DFT results

crystal	case	method	remark	result
surface reaction NH3_ads → NH2_ads + H_ads on Ru(0001) with 5.9 × 10¹⁴ cm⁻² of preadsorbed NH	A = 1.02 nm²	rev-vdW-DF2	-	stretched N-H bond length in the TS geometry (bond breaking) 1.64 Å; imaginary frequency of the transition state (magnitude, rigid slab) 720 1/cm; net charge on the adsorbate at the saddle point (Bader partitioning) -0.29 e; zero-point energy contribution to the forward activation barrier -0.26 eV
acac* + N2H4* → Hacac* + NH2NH* on Rh(111)	Hacac: acetylacetone (enol), acac: acetylacetonate	rev-vdW-DF2	-	stretched N-H bond length in the TS geometry (bond breaking) 1.57 Å; O···H distance in the TS geometry (bond making) 1.08 Å; imaginary frequency of the transition state (magnitude, rigid slab) 289 1/cm; net charge on the adsorbate at the saddle point (Bader partitioning) -0.67 e; zero-point energy contribution to the forward activation barrier -0.12 eV
CH2CNH(ads) → CH2CN(ads) + H(ads) on Si-terminated NiSi2(111)	-	rev-vdW-DF2	-	stretched N-H bond length in the TS geometry (bond breaking) 1.49 Å; imaginary frequency of the transition state (magnitude, rigid slab) 1285 1/cm; net charge on the adsorbate at the saddle point (Bader partitioning) -1.70 e; zero-point energy contribution to the forward activation barrier -0.18 eV
reaction Ta((CH3)3CNH)(NH3)* → Ta((CH3)3CNH2)(NH2)* on N-terminated ε-TaN(10-11)	-	rev-vdW-DF2	-	stretched N-H bond length in the TS geometry (bond breaking) 1.27 Å; N···H distance in the TS geometry (bond making) 1.40 Å; imaginary frequency of the transition state (magnitude, rigid slab) 1143 1/cm; net charge on the adsorbate at the saddle point (Bader partitioning) 0.83 e; zero-point energy contribution to the forward activation barrier -0.11 eV
reaction Mo(N(CH3)2)2(NH3)* → Mo(N(CH3)2)2(NH2)* + H* on Mo/N-terminated β-Mo2N(001)	-	rev-vdW-DF2	the barrier may be too low, as DFT didn't follow the whole path	stretched N-H bond length in the TS geometry (bond breaking) 1.48 Å; imaginary frequency of the transition state (magnitude, rigid slab) 1127 1/cm; net charge on the adsorbate at the saddle point (Bader partitioning) -0.44 e; zero-point energy contribution to the forward activation barrier -0.17 eV
adsorbed-state conversion of Ti(NH)F3 into Ti(HF)NF2 on (100)-oriented TiN with nitrogen/titanium surface termination	-	rev-vdW-DF2	-	stretched N-H bond length in the TS geometry (bond breaking) 2.98 Å; F···H distance in the TS geometry (bond making) 0.94 Å; imaginary frequency of the transition state (magnitude, rigid slab) 189 1/cm; net charge on the adsorbate at the saddle point (Bader partitioning) -0.79 e; zero-point energy contribution to the forward activation barrier -0.02 eV
surface reaction NH3_ads + F_ads → NH2_ads + HF_ads on Al-terminated Al3Ti(110)	-	rev-vdW-DF2	-	stretched N-H bond length in the TS geometry (bond breaking) 1.80 Å; H···F distance in the TS geometry (bond making) 0.98 Å; imaginary frequency of the transition state (magnitude, rigid slab) 178 1/cm; net charge on the adsorbate at the saddle point (Bader partitioning) -0.89 e; zero-point energy contribution to the forward activation barrier -0.08 eV
reaction HiPr-amd* → iPr-amd* + H* on Ni-terminated δ-Ni2Si(100) (axes b < a < c)	HiPr-amd: N,N'-diisopropylacetamidine, iPr-amd: N,N'-diisopropylacetamidinate	rev-vdW-DF2	-	stretched N-H bond length in the TS geometry (bond breaking) 1.45 Å; imaginary frequency of the transition state (magnitude, rigid slab) 1178 1/cm; net charge on the adsorbate at the saddle point (Bader partitioning) -0.23 e; zero-point energy contribution to the forward activation barrier -0.20 eV
surface reaction NH3_ads → NH2_ads + H_ads on Mo(110) with 7.1 × 10¹⁴ cm⁻² of preadsorbed NH	A = 1.12 nm²	rev-vdW-DF2	the layer has a lower arrangement that the search missed; counts from the reactant's rearranged layer; the search may have missed a lower arrangement of the layer	stretched N-H bond length in the TS geometry (bond breaking) 1.33 Å; imaginary frequency of the transition state (magnitude, rigid slab) 1270 1/cm; net charge on the adsorbate at the saddle point (Bader partitioning) -0.35 e; zero-point energy contribution to the forward activation barrier -0.18 eV
decomposition of chemisorbed or physisorbed CH3NH2 to surface-bound CH3NH and H on Al/Ni-terminated NiAl(110)	-	rev-vdW-DF2	-	stretched N-H bond length in the TS geometry (bond breaking) 1.69 Å; imaginary frequency of the transition state (magnitude, rigid slab) 533 1/cm; net charge on the adsorbate at the saddle point (Bader partitioning) -0.63 e; zero-point energy contribution to the forward activation barrier -0.25 eV
surface reaction NH3_ads + O_ads → NH2_ads + OH_ads on Si-terminated CoSi2(111)	-	rev-vdW-DF2	-	stretched N-H bond length in the TS geometry (bond breaking) 1.33 Å; H···O distance in the TS geometry (bond making) 1.20 Å; imaginary frequency of the transition state (magnitude, rigid slab) 875 1/cm; net charge on the adsorbate at the saddle point (Bader partitioning) -1.43 e
the reaction CHNH2* → CHNH* + H* on Si-terminated C54-TiSi2(111)	-	rev-vdW-DF2	-	stretched N-H bond length in the TS geometry (bond breaking) 1.31 Å; imaginary frequency of the transition state (magnitude, rigid slab) 1057 1/cm; net charge on the adsorbate at the saddle point (Bader partitioning) -1.44 e; zero-point energy contribution to the forward activation barrier -0.18 eV
Langmuir–Hinshelwood step NH* + O* → OH* + N* on Ni/Si-terminated NiSi(111)	-	rev-vdW-DF2	a much lower path may exist	stretched N-H bond length in the TS geometry (bond breaking) 1.25 Å; H···O distance in the TS geometry (bond making) 1.28 Å; imaginary frequency of the transition state (magnitude, rigid slab) 1151 1/cm; net charge on the adsorbate at the saddle point (Bader partitioning) -2.81 e; zero-point energy contribution to the forward activation barrier -0.13 eV
the reaction CH2NH2* → CH2NH* + H* on Al/Sc-terminated Al3Sc(111)	-	rev-vdW-DF2	-	stretched N-H bond length in the TS geometry (bond breaking) 1.35 Å; imaginary frequency of the transition state (magnitude, rigid slab) 1301 1/cm; net charge on the adsorbate at the saddle point (Bader partitioning) -1.44 e; zero-point energy contribution to the forward activation barrier -0.21 eV